At the DFT-r2SCAN level, HfZr3N (hafnium zirconium nitride) (space group Pm-3m, no. 221) shows an imaginary part of the interband dielectric function at 0.5 eV of 38, an imaginary part of the interband dielectric function at 0.75 eV of 34, an imaginary part of the interband dielectric function at 1 eV of 35, an imaginary part of the interband dielectric function at 1.25 eV of 24, an imaginary part of the interband dielectric function at 1.5 eV of 21 and an imaginary part of the interband dielectric function at 2 eV of 19.
At the DFT-r2SCAN level, TaAs (tantalum arsenide) (space group I4_1md, no. 109) shows an imaginary part of the interband dielectric function at 0.5 eV of 37, an imaginary part of the interband dielectric function at 0.75 eV of 26, an imaginary part of the interband dielectric function at 1 eV of 29, an imaginary part of the interband dielectric function at 1.25 eV of 25, an imaginary part of the interband dielectric function at 1.5 eV of 19 and an imaginary part of the interband dielectric function at 2 eV of 19.